First-principles data

Q: What does vdW-DF2 give for BuPO3H2 adsorbed on bare W(110) (associative (non-dissociative) adsorption at 0.67 nm⁻²) (remark: at best metastable, as a reacted form is lower in r2SCAN+rVV10)?
A: The d$_{min}$(O_ads-W_surf) is 2.36 Å.